DFT results

CsBiTe2 (R-3m) was studied in DFT-PBEsol (remark: doubtful), where its mean electronic relative permittivity equals 11.51 and its long-wavelength refractive index (mean over directions) equals 3.393.

Sc2BiSbSe4Te2 (Cm) was studied in r²SCAN-L, where its hole mass (harmonic mean over directions) equals 0.447 m_e.

Within DFT-r2SCAN, LiCuGa2Se4 (I-42m) (+0.5% uniaxial strain along [100]) (remark: without LO-TO splitting) is found to have a highest zone-center phonon of 379 cm⁻¹.

Within r²SCAN+rVV10, LaAuGa6 (P4/mmm) is found to have a theoretical band gap of 0.00 eV.

Within AM05, KMg4As3 (P4/mmm) is found to have an electron effective mass of 0.37 electron masses.

Ag3AuS2 (R32) was studied in DFT-r2SCAN (remark: without LO-TO splitting), where its highest zone-center phonon equals 341 cm⁻¹.

Within PET-OMat-S (machine-learned potential), In2Ga2TiN5 (R3m) (remark: without LO-TO splitting) is found to have a highest zone-center phonon of 696 cm⁻¹.

MgZnS2 (I-42d) (+2% uniaxial strain along [110]) was studied in DFT-HSE06, where its volume equals 21.4 Å³ per atom.

AlPSSe3 (P1) was studied in PET-OMAD-S (machine-learned potential) (remark: without LO-TO splitting), where its highest zone-center phonon equals 498 cm⁻¹.

Cd3HgS2Se2 (R3m) was studied in r²SCAN+D3(BJ)-ATM, where its hole mass (harmonic mean over directions) equals 0.196 m_e.

C3BrN (P21/m) (at 3 GPa) was studied in HSE06+D3, where its volume equals 16.3 Å³ per atom.

Within DFT (LDA), Cd3Hg2SeTe4 (I-4m2) is found to have an elastic constant C33 of 61.65 GPa, an elastic constant C44 of 17.70 GPa, a Poisson's ratio (Hill average) of 0.387, a longitudinal speed of sound in a polycrystal of 3.226 km/s, a transverse speed of sound in a polycrystal of 1.387 km/s and an elastic Debye temperature of 147.7 K.